First-principles data

aqueous [Ir(OH)6]³⁻ (octahedral, singlet) was studied in ωB97M-V/SMD//B3LYP-D4 with no outer waters, where its E<sub>HOMO</sub> equals -6.856 eV, its orbital energy of the possibly diffuse LUMO equals 1.058 eV, its gas-to-solution transfer energy (continuum solvent model) equals -1955.5 kJ/mol and its dipole moment about the center of mass equals 0.01 D.

[Ta(NH<sub>2</sub>O)(OH)<sub>4</sub>(H<sub>2</sub>O)] in water (distorted pentagonal bipyramidal, singlet, ligand bound by 1 O on N and 1 amine N; ligand, in any protonation state: hydroxylamine) was studied in ωB97M-V/SMD//B3LYP-D4 with no outer waters, where its E<sub>HOMO</sub> equals -10.208 eV, its orbital energy of the possibly diffuse LUMO equals 0.728 eV, its gas-to-solution transfer energy (continuum solvent model) equals -164.0 kJ/mol and its dipole moment equals 11.61 D.

Within ωB97M-V/SMD//B3LYP-D4 with no outer waters, aqueous [Au(C3H3O4)(OH)]⁻ (linear, singlet, ligand bound by 1 carboxyl O, protonated at carboxyl O; ligand, in any protonation state: malonate) is found to have an E<sub>HOMO</sub> of -9.266 eV, an orbital energy of the possibly diffuse LUMO of 0.958 eV, a gas-to-solution transfer energy (continuum solvent model) of -226.7 kJ/mol and a dipole moment about the center of mass of 5.68 D.

the aqueous species In(C<sub>2</sub>H<sub>3</sub>O<sub>2</sub>)<sub>2</sub>(H<sub>2</sub>O)<sub>4</sub>⁺ (octahedral, singlet, ligand bound by 2 carboxyl O; ligand, in any protonation state: acetate) was studied in ωB97M-V/SMD//B3LYP-D4 with no outer waters, where its E<sub>HOMO</sub> equals -10.609 eV, its orbital energy of the possibly diffuse LUMO equals 0.174 eV, its gas-to-solution transfer energy (continuum solvent model) equals -364.4 kJ/mol and its dipole moment about the center of mass equals 9.54 D.

the aqueous species CoI(H<sub>2</sub>O)<sub>5</sub>⁺ (octahedral coordination, spin quartet) was studied in ωB97M-V/SMD//B3LYP-D4 with no outer waters, where its E<sub>HOMO</sub> equals -8.662 eV, its orbital energy of the possibly diffuse LUMO equals 0.422 eV, its gas-to-solution transfer energy (continuum solvent model) equals -374.6 kJ/mol and its dipole moment about the center of mass equals 18.55 D.

[Bi(C<sub>5</sub>H<sub>7</sub>O<sub>2</sub>)(H<sub>2</sub>O)<sub>6</sub>]2+ in water (square antiprismatic, singlet, ligand bound by 2 carbonyl O; ligand, in any protonation state: acetylacetonate) was studied in ωB97M-V/SMD//B3LYP-D4 with no outer waters, where its E<sub>HOMO</sub> equals -9.154 eV, its orbital energy of the possibly diffuse LUMO equals 0.431 eV, its gas-to-solution transfer energy (continuum solvent model) equals -808.8 kJ/mol and its dipole moment about the center of mass equals 5.81 D.

Within ωB97M-V/SMD//B3LYP-D4 with no outer waters, aqueous NH2OH (singlet, protonated at O on N; ligand, in any protonation state: hydroxylamine) is found to have an E<sub>HOMO</sub> of -10.035 eV, an orbital energy of the possibly diffuse LUMO of 1.509 eV, a gas-to-solution transfer energy (continuum solvent model) of -21.9 kJ/mol and a dipole moment of 0.78 D.

[Al(SO<sub>4</sub>)(OH)(H<sub>2</sub>O)<sub>4</sub>] in water (octahedral, singlet, ligand bound by 1 sulfuryl O; ligand, in any protonation state: sulfate) was studied in ωB97M-V/SMD//B3LYP-D4 with no outer waters, where its E<sub>HOMO</sub> equals -10.161 eV, its orbital energy of the possibly diffuse LUMO equals 0.472 eV, its gas-to-solution transfer energy (continuum solvent model) equals -257.0 kJ/mol and its dipole moment equals 17.21 D.

Within ωB97M-V/SMD//B3LYP-D4 with no outer waters, aqueous [LaF3(H2O)5] (distorted dodecahedral, singlet) is found to have an E<sub>HOMO</sub> of -11.543 eV, an orbital energy of the possibly diffuse LUMO of 0.410 eV, a gas-to-solution transfer energy (continuum solvent model) of -264.8 kJ/mol and a dipole moment of 16.43 D.

the aqueous species Ni(C<sub>2</sub>H<sub>3</sub>O<sub>2</sub>)(H<sub>2</sub>O)<sub>5</sub>⁺ (octahedral, triplet, ligand bound by 1 carboxyl O; ligand, in any protonation state: acetate) was studied in ωB97M-V/SMD//B3LYP-D4 with no outer waters, where its E<sub>HOMO</sub> equals -10.200 eV, its orbital energy of the possibly diffuse LUMO equals 0.502 eV, its gas-to-solution transfer energy (continuum solvent model) equals -318.7 kJ/mol and its dipole moment about the center of mass equals 8.25 D.

Within ωB97M-V/SMD//B3LYP-D4 with no outer waters, [Ce(C<sub>2</sub>H<sub>4</sub>NO<sub>2</sub>)(H<sub>2</sub>O)<sub>7</sub>]2+ in water (tricapped trigonal prismatic, doublet, ligand bound by 2 carboxyl O; ligand, in any protonation state: glycinate) is found to have an E<sub>HOMO</sub> of -9.035 eV, an orbital energy of the possibly diffuse LUMO of 0.231 eV, a gas-to-solution transfer energy (continuum solvent model) of -968.2 kJ/mol and a dipole moment about the center of mass of 19.13 D.

Within ωB97M-V/SMD//B3LYP-D4 with no outer waters, the aqueous species WOF<sub>6</sub>²⁻ (spin singlet, pentagonal-bipyramidal coordination) is found to have an E<sub>HOMO</sub> of -11.242 eV, an orbital energy of the possibly diffuse LUMO of 0.818 eV, a gas-to-solution transfer energy (continuum solvent model) of -826.1 kJ/mol and a dipole moment about the center of mass of 1.23 D.